Calculated properties

Crystal & Symmetry & Functional & Remark & Result \\
\hline
monoclinic intermetallic Sc$_6$CoPtCu$_4$ & No. 12 & DFT-LDA & doubtful: it includes the strain energy of another functional's geometry & formation enthalpy -0.44 eV atom⁻¹ \\
Cs2PbH4 & I4/mmm & hybrid DFT (HSE06) & - & calculated electronic band gap 0.60 eV \\